DFT results

Task: estimate the r²SCAN on HSE06 geometries result for a vacancy of Si in 4H-SiC [P63mc] (4H polytype, charge -1, spin 3/2, on the hexagonal site of Si, about C3v symmetry) (remark: such values missed their lab check; not corrected for spin contamination; values under 150 MHz may be the supercell's).
Answer: zero-field splitting D (spin-spin part only) 20 MHz and size of the zero-field splitting E (spin-spin part only) 0.00 MHz

Q: What does PBEsol on HSE06 geometries give for substitutional P on the O site in α-quartz silica (charge +1, spin 1, about C1 symmetry) (remark: such values missed their lab check; the ground state is unsure; not corrected for spin contamination; values under 150 MHz may be the supercell's)?
A: The zero-field splitting D (spin-spin part only) is 8574 MHz and the size of the zero-field splitting E (spin-spin part only) is 146 MHz.

Q: What does HSE06 give for a complex of a substitutional C dopant and interstitial C in Si (silicon) (charge 0, spin 1, about D2d symmetry) (remark: such values missed their lab check; not corrected for spin contamination)?
A: The zero-field splitting D (spin-spin part only) is -493 MHz and the size of the zero-field splitting E (spin-spin part only) is 0.00 MHz.